Computed values

Task: estimate the PBEsol result for Li2AgAsS4 [I-42m, #121] (remark: doubtful).
Answer: lattice constant c 10.55 Å